DFT results

The N-Ta pair (Nᵢ–Ta_Hf) in baddeleyite-type HfO₂ (charge +1, spin 1/2, about C1 symmetry, nucleus: O with 2 Hf at 2.07 Å and 1 Ta at 2.09 Å, 2.61 Å from the atom with the most spin) was studied in PBEsol on HSE06 geometries (remark: this charge is never the stable one; the sign means little, as η is near 1), where its ¹⁷O CQ equals -1.25 MHz.
Within PBEsol on HSE06 geometries, the H-Si pair (Hᵢ–Si_Al) in theta-Al₂O₃ (charge +1, spin 1/2, on the Al site with 4 O at a mean 1.77 Å, about C1 symmetry, nucleus: O with 1 Si at 1.66 Å and 2 Al at 1.91 to 1.96 Å, 2.16 Å from the atom with the most spin) (remark: this charge is never the stable one; the sign means little, as η is near 1) is found to have a ¹⁷O CQ of -3.68 MHz.
The vacancy-Al pair (Va_O–Al_Zr) in monoclinic ZrO₂ (charge +2, spin 1/2, on the O site with 3 Zr at a mean 2.09 Å, about C1 symmetry, nucleus: O with 3 Zr at 2.07 to 2.16 Å, 2.76 Å from the atom with the most spin) was studied in r2SCAN on HSE06 geometries, where its ¹⁷O CQ equals -0.99 MHz and its site spin magnetisation (Voronoi-cell integration) equals 0.024 electrons.
The Ta-Sc pair (Ta_Hf–Sc_Hf) in HfZrO₄ in Pc (polar orthorhombic phase, Hf and Zr in alternate (001) planes, charge +1, spin 1/2, about C1 symmetry, nucleus: O with 2 Zr at 2.04 to 2.15 Å and 1 Hf at 2.15 Å, 2.76 Å from the atom with the most spin) was studied in r2SCAN on HSE06 geometries, where its ¹⁷O CQ equals 2.02 MHz and its site spin magnetisation (Voronoi-cell integration) equals 0.027 electrons.